Calculated properties

crystal	case	functional	remark	¹⁷⁷Hf Fermi contact hyperfine interaction [MHz]	¹⁷⁷Hf anisotropic hyperfine parameter b (A∥ = a + 2b) [MHz]
m-hafnium oxide	Mn dopant on a Hf site, charge +1, spin 2, about C1 symmetry, nucleus: Hf with 7 O at 2.04 to 2.22 Å, 3.1 Å from the atom with the most spin	r2SCAN on HSE06 geometries	hardly checked against measurements for such a metal; the ground state is unsure; the isotropic part lacks core polarization	6.28	0.39